First-principles data

| Crystal | Space group | Case | Method | Remark | Result |
|---|---|---|---|---|---|
| a shorted capacitor of wurtzite Al0.67Sc0.33N (0001) on Pt(111) and under Ti(0001) | - | 8 cation planes thick, ordered alloy with zigzag chains of the rarer cation, fcc Pt and hcp Ti strained to fit the film, single domain, at the bottom electrode | RPBE on r²SCAN+rVV10 geometries | the same calculation in r2SCAN+rVV10 missed its lab check; an electrode reconstructed; an interface reacted; includes any change in the interface's bonding | electron barrier change ΔΦ$_{n}$ upon polarization switching (away from the electrode minus toward it) -0.75 eV |
| indium monophosphide | - | nearest-neighbor $\mathrm{B_{In}}$–$\mathrm{H_{i}}$ pair, charge 0, spin 1/2, about C3v symmetry, nucleus: In with 4 P at 2.54 to 2.55 Å, 2.54 Å from the atom with the most spin, mean of 3 alike | DD-PBE0 on HSE06 geometries | this charge is never the stable one; the isotropic part lacks core polarization | A$_{iso}$(¹¹⁵In) -69.0 MHz; anisotropic ¹¹⁵In hyperfine interaction constant b (A∥ = a + 2b) -1.42 MHz |
| adsorbate-free Ni(111) surface | - | ordered monolayer of C6H6O (R-OH → RO* + ½ H2, R = phenyl), coverage 4.81 molecules nm⁻², 2 per surface cell | BEEF-vdW on rev-vdW-DF2 geometries | this kind of calculation missed its lab check; such changes were mostly too negative | work function difference (coated minus uncoated) -1.24 eV |
| aluminium nitride | - | nearest-neighbor $\mathrm{C_{N}}$–$\mathrm{Zn_{Al}}$ pair, most stable configuration of each charge state | DFT-HSE06 | the pair may not be bound; not checked against measurements | formation energy change ΔE$_{form}$ at the VBM for defect charge -2 and a -1.5% hydrostatic change in cell volume 173 meV; formation energy change ΔE$_{form}$ at the VBM for defect charge -2 and a +1.5% hydrostatic change in cell volume -174 meV; change in defect formation energy at -2% biaxial strain in the (001) plane for charge state -2, with the Fermi level at the VBM 764 meV; change in defect formation energy at +2% biaxial strain in the (001) plane for charge state -2, with the Fermi level at the VBM -835 meV; strain-induced shift in formation energy for charge state q = -2 with E$_{F}$ at the valence band maximum, uniaxial stress along [100], ε = -1% 148 meV; strain-induced shift in formation energy for charge state q = -2 with E$_{F}$ at the valence band maximum, uniaxial stress along [100], ε = +1% -151 meV |
| clean β-Si$_{3}$N$_{4}$(0001) surface | - | N atom (bonded to 2 C and Ti, and to Si of the surface; one of 3 alike) of intact adsorbed Ti(NMe2)4, adsorbed at an areal density of 0.67/nm² | HSE06 ΔSCF on r²SCAN+rVV10 geometries | not checked against measurements; the surface is metastable, as it has a lower form; at best metastable, as a reacted form is lower | N 1s BE shift (ref. N bonded to 2 C and Ti in TDMAT gas) 2.52 eV |
| cobalt monoaluminide | Pm$\bar{3}$m, no. 221 | biaxial tension, ε$_{xx}$ = ε$_{yy}$, σ$_{zz}$ = 0, z ⊥ (100) | DFT-r2SCAN | run without spin, though a magnetic state lies lower at the highest stress | mean in-plane Cauchy stress at a biaxial strain of 0.8% 3.05 GPa; mean in-plane Cauchy stress at a biaxial strain of 2% 7.38 GPa; mean in-plane Cauchy stress at a biaxial strain of 4% 13.8 GPa |
| amorphous InGaZnO4 | - | reaction In-O + NH3 → In-NH2 + H-O of one molecule with one In-O bond, at one 2.09 Å bond picked for a low transition state, with the attacked In bonded to 5 O, and the leaving O to 1 Zn and 2 In at angles of 93° and 132° to the bond, with the molecule beside it, before it reacts | r²SCAN+rVV10 | a learned potential made the glass; other bonds change too | Bader charge on the attacked In atom 1.87 e; net atomic charge of the leaving O from Bader analysis -1.25 e; Bader charge on the N atom of the molecule -1.31 e; Bader charge on the transferred H atom 0.49 e |
| amorphous indium gallium oxide with an atomic In:Ga ratio of 1:2 | - | Ga atom (with a share of the trapped electrons; neighbours O at 1.86, 1.93 and 2.12 Å; nearest metal In at 2.74 Å; 1.73 Å from the defect) at an O vacancy holding one H (charge -1; as H on metal; the missing O was bonded to 1 In and 2 Ga; nearest metals Ga at 1.7 Å, Ga at 1.9 Å, In at 2.2 Å, In at 3.2 Å and Ga at 3.5 Å) | HSE06 on r²SCAN geometries | such values missed their lab check; a learned potential made the glass; the structure isn't a minimum in HSE06; metals trap two of the electrons, and in HSE06 such forms are almost never as stable as charge +1 | ⁷¹Ga NMR quadrupolar coupling parameter C_Q -36.1 MHz; EFG tensor asymmetry 0.58 |
| α-cristobalite SiO$_{2}$(101) with a single-silanol surface concentration of 4.9 × 10¹⁴ cm⁻² | - | reaction Mg-O-H* + ZnEt2 → Mg-O-ZnEt* + C2H6 (next cycle's ligand exchange; following O-H* + MgCp2 → O-Mg(C5H5)* + CpH and then O-Mg(C5H5)* + H2O → O-Mg(OH)* + CpH; the grafted Mg is bonded to two O and one OH of the surface), in-plane supercell area of 1.63 nm² | r²SCAN+rVV10 | this method missed its lab check on barriers; other bonds change too; the starting surface has a lower form | E$_{a}$ (from the adsorbed state) 0.21 eV; TS energy relative to isolated reactants -0.90 eV; backward activation energy from the adsorbed product complex 1.62 eV; overall E$_{a}$ (max. rise from any state to a later state, incl. desorption) 0.21 eV |
| gas-phase dissociative electron attachment e⁻ + CoEt(CO)4 → CoEt(CO)3⁻ (rearranged) + CO | - | - | r²SCAN-D4//ωB97X-D3(BJ) | not checked against measurements; the double hybrid and the other functionals disagree | reaction threshold energy from thermochemistry at 0 K -0.35 eV |
| A-type lanthanum sesquioxide | - | $\mathrm{Co_{La}}$, charge -2, spin 1, about C1 symmetry, nucleus: La with 7 O at 2.33 to 2.99 Å, 3.43 Å from the atom with the most spin, mean of 2 alike | r²SCAN on HSE06 geometries | hardly checked against measurements for such a metal; the isotropic part lacks core polarization | A$_{iso}$(¹³⁹La) -2.30 MHz; ¹³⁹La dipolar hyperfine term A$_{dip}$ (A∥ = A$_{iso}$ + 2A_dip) -0.28 MHz |
| sapphire (aluminum(III) oxide) | - | nearest-neighbor $\mathrm{Hf_{Al}}$–$\mathrm{Hf_{Al}}$ pair, charge state -1, total spin 1/2, approximate point group Ci (-1) | r²SCAN on HSE06 geometries | - | total spin population on the Al atoms 0.04 electrons; total spin population on the Hf atoms 0.63 electrons; total spin population on the O atoms 0.33 electrons |
| clean (001)-oriented C54 TiSi$_{2}$ surface | - | surface Ti atom (bonded to 8 Si, and to N of the adsorbate; 0.2 Å above the adsorbate-free surface's top heavy atom) beside intact adsorbed Zr(NMe2)4, adsorbed at an areal density of 0.64/nm² | RPBE ΔSCF on r²SCAN+rVV10 geometries | its lab check passed, but had no case like this; the thin slab distorts; the surface is metastable, as it has a lower form; its calibration, in a metal, may not carry over; a bond of the surface opens | Ti 2p3/2 core-level binding energy relative to E$_{F}$ (calibrated against one experimental peak) 454.03 eV |
| monoclinic hafnium(IV) oxide | P2$_{1}$/c, no. 14 | nearest-neighbor $\mathrm{In_{Hf}}$–$\mathrm{Ta_{Hf}}$ pair, charge 0, atom: In with 7 O at 2.10 to 2.38 Å, part of the defect | DFT-r2SCAN | - | ground-state partial charge on indium from Bader analysis 2.02 e |
| In_i in amorphous Ir$_{45}$Ta$_{55}$ | - | largest-void insertion with ionic relaxation, mean of the per-site values | RPBE on r²SCAN geometries | the same calculation in r2SCAN missed its lab check; a learned potential made the glass; single hops understate the barrier to diffusion | smallest single-jump activation barrier 1.49 eV |
| O_i near the a-HfO$_{2}$/a-In$_{2}$O$_{3}$ interface | - | 1.1 Å into the amorphous In2O3 from interface 2, bonded to 2 In + 1 O at charge +2, bonded to 1 Hf + 3 In at charge -2 | DFT-r2SCAN | one site in one model; includes a wider rearrangement of the stack; the defect moves or rebonds away from this site; not converged with the cell's size; its depth differs with its charge; the same calculation in HSE06 missed its lab check | defect effective U parameter centered on charge state +1 -1.23 eV; defect effective U parameter centered on charge state 0 1.17 eV |